According to r2SCAN+rVV10 on r2SCAN geometries, cleavage through a sheet of V on Ti sites in the (100) plane of TiN (space group #225) (V at 2.79 atoms per nm² = 1 per 4 primitive cells of the plane, no net charge, fracture between atomic planes spaced 2.12 Å, Ti+N-terminated on both sides) (remark: not checked against measurements) has a W$_{sep}$(with V) − W$_{sep}$(pure) per V atom for rigid cleavage of 0.07 eV, a peak cohesive stress in unrelaxed cleavage, approximated by the stress at r2SCAN's peak-stress opening of 34.3 GPa and an estimated change in peak cohesive stress (σ$_{max}$ − σ$_{max}$,pure)/σ$_{max}$,pure at the r2SCAN peak-traction opening of 1.0 %.